compound & symmetry & system & theory & remark & result \\
\hline
bixbyite Y2O3 & - & missing yttrium atom, charge -2, spin 1/2, on the Y site with 6 O at a mean 2.28 Å, about C1 symmetry, nucleus: O with 3 Y at 2.15 to 2.20 Å, 3.2 Å from the atom with the most spin & HSE & this charge is never the stable one & isotropic ¹⁷O hyperfine constant A_iso -3.12 MHz; b(¹⁷O) in A∥ = a + 2b -3.86 MHz; ¹⁷O quadrupole coupling constant -1.42 MHz; EFG asymmetry parameter η 0.05; local spin population from Voronoi analysis 0.022 electrons; local s-channel spin population (PAW-sphere projection) 0.001 electrons \\
amorphous InGaZnO4 cooled from the melt at 270 K/ps & - & O atom (neighbours Ga at 1.87 Å (which has 4 O), Ga at 2.04 Å (5 O), Zn at 2.24 Å (5 O), In at 2.25 Å (6 O), Zn at 2.48 Å (3 O); 3.72 Å from the defect) at an O vacancy (charge 0; the missing O was bonded to 1 In and 2 Zn; nearest metals Zn at 1.4 Å, In at 1.7 Å, Zn at 1.8 Å, In at 3.2 Å and Zn at 3.5 Å) & LAK ΔSCF on r²SCAN geometries & not checked against measurements; a learned potential made the glass; the structure isn't a minimum in HSE06 & oxygen 1s core-level binding energy minus its mean value in the film without defects 0.36 eV \\
AlP & F-43m & Lomer edge dislocation, Burgers vector 1/2⟨110⟩, line along ⟨110⟩, glide plane (001), core structure: 5/7 ring, dipole array with cores 19 Å apart & r²SCAN & not checked against measurements; the crystal between the cell's cores is strongly sheared & shortest Al-P bond length at the P core 2.27 Å; d_max(Al–P) at the P core 2.54 Å; P-P bond length at the P core 2.24 Å \\
TiO2:In,Ta (rutile, 1 In_Ti + 1 Ta_Ti in 8 f.u.) & - & most stable ordering identified (P1), optimized at zero stress, undistorted rutile axes labeled so that a ≤ b & GGA-PBEsol & the same calculation in r2SCAN+rVV10 missed its lab check; functionals give different space groups; the cell is polar, so this may be a frozen ferroelectric's response; undoped rutile TiO2 comes out much too soft & a-axis soft-mode frequency 51 1/cm; soft-mode frequency (E ∥ b) 56 1/cm; wavenumber of the soft transverse optical phonon polarised along c 86 1/cm; fraction of the a-axis ionic permittivity due to the soft mode 0.23; soft-mode fraction of the ionic dielectric constant along b 0.31; soft-mode fraction of the ionic dielectric tensor component ε_ion,cc 0.44 \\